Computed values

With DFT (PBEsol), we obtain for rubidium silver yttrium chloride (RbAg<sub>2</sub>YCl<sub>6</sub>) (R-3) a conduction-band effective mass of 0.48 m_e.